Simulation summary

DD-PBE0 on HSE06 geometries run on β-Ga2O3 in C2/m, no. 12, Ge replacing Ga paired with the Ga vacancy (Ge(Ga)–V(Ga)), charge -1, spin 1/2, on the Ga site with 4 O at a mean 1.84 Å and the Ga site with 4 O at a mean 1.84 Å, about Cs symmetry, nucleus: Ga with 6 O at 1.91 to 2.12 Å, 2.01 Å from the atom with the most spin (remark: this charge is never the stable one) finished: nuclear quadrupole coupling constant (NQCC) of gallium-69 = 11.5 MHz, local spin population from Voronoi analysis = -0.007 electrons
r2SCAN on HSE06 geometries run on GaN, Ni interstitial (Ni(i)), charge +1, spin 1/2, about Cs symmetry, nucleus: Ga with 4 N at 1.89 to 2.05 Å and 1 Ni at 2.42 Å, 2.42 Å from the atom with the most spin finished: nuclear quadrupole coupling constant (NQCC) of gallium-69 = -26.6 MHz, local spin population from Voronoi analysis = -0.003 electrons
r2SCAN on HSE06 geometries run on InGaZnO4 in P2/m, no. 10, In vacancy paired with a H interstitial (V(In)–H(i)), Ga and Zn ordered in rows, charge -1, spin 1/2, on the In site with 6 O at a mean 2.19 Å, about Cs symmetry, nucleus: Ga with 5 O at 1.87 to 2.17 Å, 3.7 Å from the atom with the most spin, mean of 2 alike finished: nuclear quadrupole coupling constant (NQCC) of gallium-69 = 9.42 MHz, local spin population from Voronoi analysis = -0.001 electrons